| Compound | Space group | Case | Functional | Remark | Result |
|---|---|---|---|---|---|
| In2AlGaAs2Sb2 | Pm | - | r2SCAN meta-GGA | - | volume per atom 28.7 Å3/atom |
| CSi7 | Amm2 | - | DFT-LDA | - | volume per atom 17.0 Å3/atom |
| MgHgS2 | R3m | - | PBEsol+D3(BJ) | - | formation enthalpy -0.93 eV/atom |
| PbSnTe2 | R3m | +2.4% uniaxial strain along [1-100], other dimensions held | HISS | - | computed band gap 0.81 eV |
| MgZn3STe2Se | Pmm2 | - | PET-OMAD-S (machine-learned potential) | - | bulk elastic modulus 52 GPa |
| Sb2SSe2 | Pnnm | - | GGA-PBEsol | - | bulk elastic modulus 41 GPa |
| Mg2HgO3 | P-6m2 | - | MACE-MPA-0 (machine-learned potential) | - | c44 46.72 GPa; Poisson's ratio (Hill) 0.414 |
| Ta2IrCo5 | Amm2 | - | GGA-PBEsol | - | θ_D from the mean sound velocity 451.9 K |
| YCo2Ni2Sn | Cmmm | - | HSEsol | - | net spin moment 0.72 μ_B/atom |
| Zn5SSe3Te | R3m | - | Stillinger-Weber (force field) | - | volume per atom 23.5 Å3/atom |
| Zn4InGaO7 | P63/mmc | (0001)-plane biaxial strain: +1.2% | DD-r²SCANH | - | computed minimum vertical band gap 3.698 eV |
| Hf3Si4C7 | R3m | - | GGA-PBEsol | doubtful | electron effective mass 0.58 mₑ |
| Hf3S3SeTe2 | P31m | +3.38% shear strain between [11-20] and [0001] | vdW-DF3-opt2 | - | mean density of states in a window of roughly ±0.2 eV centred on E_F 0.108 states/eV per atom; strain energy 0.905 meV atom⁻¹; shear component of the stress tensor 0.329 GPa |
| SrAu3Ga2 | P6/mmm | - | DFT-LDA | - | volume per atom 19.9 Å3/atom |
| YAlO3 | P3m1 | -1% biaxial strain in the (0001) plane | r2SCAN meta-GGA | - | strain energy 2.582 meV atom⁻¹; average in-plane stress (tensile positive) -3.300 GPa |
| Ga4Te3Se | P3m1 | at 3 GPa | PET-OMat-S+D3(BJ) (machine-learned potential) | - | lowest zone-center optical phonon frequency (negative if imaginary) 28.17 cm^-1 |
| GeSi5C6 | Pmm2 | - | PET-OMAD-S (machine-learned potential) | without LO-TO splitting | highest phonon wavenumber at q = 0 (without LO–TO splitting) 879 cm^-1 |
| Fe3GaSn2 | P6/mmm | - | BEEF-vdW | - | computed band gap 0.00 eV |
| Ta2WMoC4 | P3m1 | - | PET-OMAD-S (machine-learned potential) | - | volume per atom 10.8 Å3/atom |
| Cs2MgBr4 | I4/mmm | - | vdW-DF-C09 | - | volume per atom 35.6 Å3/atom |
| Cs2Na2HfSe3S | P1 | - | rev-vdW-DF2 | doubtful: it includes the strain energy of another functional's geometry | formation enthalpy -1.32 eV/atom |
| SnMoO4 | I41md | - | BLYP | not the ground state; doubtful: it includes the strain energy of another functional's geometry | formation enthalpy -1.64 eV/atom |
| MgHg3SeSTe2 | Pm | - | MACE-MPA-0 (machine-learned potential) | - | volume per atom 32.3 Å3/atom |
| LaPt2As2 | I4/mmm | - | r2SCAN meta-GGA | - | crystallographic density D_x 11.14 g/cm^3; mean nearest-neighbor separation 2.679 Å; lattice parameter a 4.595 Å; La-site bond length averaged over the 18 nearest neighbours 3.422 Å |
| BaCuSeF | P4/nmm | - | PET-MAD-S 1.6 (machine-learned potential) | - | formation enthalpy -2.28 eV/atom |
| Ca4AuGa | P4/mmm | - | r2SCAN meta-GGA | - | electrical resistivity at 300 K 23.3 μΩ·cm |
| V3Ta5 | P4/mmm | - | GGA-PBEsol | - | volume per atom 15.9 Å3/atom |
| Ga4AlN5 | R3m | - | GGA-PBEsol | - | linear birefringence (e-ray index minus o-ray index) -0.006 |
| Fe6ZnSi | P4/mmm | - | r2SCAN meta-GGA | doubtful: it relaxed to a cell whose proportions differ from the given one's by over 8% | bulk elastic modulus 176 GPa |
| Ca3ZnSn2 | P4/mmm | - | r2SCAN meta-GGA | - | ρ_0λ along c 59.95 10⁻¹⁶ Ω m² |
| Mg2Bi2AsP | C2 | - | SCAN+rVV10 | - | volume per atom 26.6 Å3/atom |
| WRuAl | I4mm | - | PET-MAD-S 1.6 (machine-learned potential) | - | lowest zone-center optical phonon frequency (negative if imaginary) 173.5 cm^-1 |